DFT results

Task: estimate the GGA-PBEsol result for Zn_In in AgCuInGaSe4 [I-4] (substituted fraction x = 1/4).
Answer: substitution energy 0.24 eV

Task: estimate the SevenNet-0 (machine-learned potential) result for Al_Ge (site 3 of 3) in LiCo6Ge6 [P-31m] (substituted fraction x = 1/18).
Answer: substitution energy -0.44 eV

Task: estimate the r²SCAN result for Ru_Si (site 1 of 2) in kyanite (Al2SiO5) [P-1] (substituted fraction x = 1/4).
Answer: substitution energy 8.61 eV

Q: What does HSE give for Al_Cd in CuCd2GaTe4 [I-42m] (substituted fraction x = 1/8)?
A: The substitution energy is 1.05 eV.